DFT results

Formula, Symmetry, Functional, Remark, Average electron effective mass [mₑ]
CsAgO2, C2/c, AM05, doubtful, 2.22
tetragonal AlInMgTe4, "I-4, No. 82", HSE06, doubtful, 0.21
rhombohedral AlB4N5, "R3m, No. 160", r2SCAN, -, 0.49
orthorhombic AsBaBiCaZn, "Cmc2_1, No. 36", HISS, -, 0.13
tetragonal CsNa2S4Sb, "I-42m, No. 121", r2SCAN, -, 1.02
ScAs3Se4Te2, Cm, r2SCAN+D3(BJ), -, 0.31
triclinic AsS3ScSe, "P1, No. 1", LDA, -, 0.73
cubic HgMg3Se4, "P-43m, No. 215", TASK, -, 0.23